Calculated properties

Na2PdF4 (P4/mmm) by r2SCAN+rVV10 → E_form -2.3 eV per atom
Rb2Li4Te3 (I4/mmm) by r2SCAN → E_form -1.2 eV per atom
CaNi5Si3 (Cm) by r2SCAN → E_form -0.4 eV per atom
Th3PaAl4 (Pm) by r2SCAN → E_form -0.2 eV per atom
Na5LiSi2O7 (P1) by r2SCAN → E_form -2.4 eV per atom
LiSO3F (lithium fluorosulfate) (C2/m) by rev-vdW-DF2 → E_form -1.9 eV per atom
LiY2Si2 (P4/mbm) by PBE → E_form -0.7 eV per atom
Cs2KAgTe (Cmc2_1) by PBE → E_form -0.5 eV per atom
TlPb2F5 (I4/mcm) by r2SCAN → E_form -2.3 eV per atom
BaAgSn3 (I4mm) by r2SCAN → E_form -0.4 eV per atom
Cu2CdCl4 (I-4) by r2SCAN+rVV10 → E_form -0.9 eV per atom
BaMg2N2 (P-3m1) by PBE → E_form -0.6 eV per atom
LiNbO3-type nickel titanium trioxide by r2SCAN → E_form -2.5 eV per atom; vs measured: NiTiO3 (R-3): formation enthalpy = -1202.4 kJ/mol, or -2.4924 eV/atom (298 K)
LiAl(CN2)2 (C2/m) by r2SCAN+rVV10 → E_form -0.7 eV per atom
Cs2LiSiS4 (C2/m) by r2SCAN → E_form -1.2 eV per atom
YF2 (Fm-3m) by PBE → E_form -3.3 eV per atom
YNbF8 (P4_2/mmc) by PBE → E_form -3.5 eV per atom
NaPd3GeP (Imm2) by r2SCAN → E_form -0.5 eV per atom
ordered CaSe0.5S0.5 (R-3m) by r2SCAN+rVV10 → E_form -2.4 eV per atom
MnS (manganous sulfide) (P-3m1) by PBE → E_form -0.6 eV per atom; vs measured: MnS (α, Fm-3m): formation enthalpy = -51.2 kcal/mol (298 K)
Li21Co11O32 (C2) by r2SCAN+U → E_form -1.7 eV per atom
NiNbTe2 (Pmna) by PBE → E_form -0.4 eV per atom
Li2ZnSiS4 (Pc) by r2SCAN+rVV10 → E_form -1.2 eV per atom
LuThPt2 (Fm-3m) by r2SCAN → E_form -1.2 eV per atom